Simulation summary

When HgZnSTe (R3m) is calculated with DFT (PBE), the a is 4.309 angstrom and the lattice parameter c is 20.91 angstrom.
We ran DFT (PBEsol) on the (110) surface of GaAlP2 (I-42d) (3.9 Å film) and found that its IP is 5.82 eV.
When tetragonal NiRu (P4/mmm, tetragonal) is calculated with DFT (r2SCAN), the computed VBM–CBM gap is 0.00 eV.
When orthorhombic Ga3As2Sb(010) (Imm2, orthorhombic) (12.5 Å thick) is calculated with PBE+D3(BJ) (remark: doubtful: it includes the strain energy of another functional's geometry), the specific surface energy is 0.79 J/m2.
When the point defect Va_Sc (q = 0) (site 2 of 2) in rhombohedral ordered Sc0.8Al0.2N (R-3m, rhombohedral) (periodic cell with 40 atoms) is calculated with DFT (PBE) (remark: doubtful), the net spin magnetisation per cell is 1.026 μ_B.
We ran DFT-LDA on WC-type niobium mononitride(11-20) (5.9 Å thick) and found that its work function Φ is 3.88 eV. As measured, NbN (phase not stated) has a work function of 3.92 eV.
When 1T-palladium ditelluride(10-10) (7.1 Å thick) is calculated with DFT (PBE), the average nearest-neighbor distance ⟨d_NN⟩ is 2.671 angstrom, the separation of the film's two opposite outermost atomic planes is 5.522 angstrom and the minimum interatomic distance is 2.668 angstrom.
We ran DFT-LDA on the (110) surface of tiemannite (mercuric selenide) (4.3 Å thick) and found that its electron affinity χ is 4.52 eV.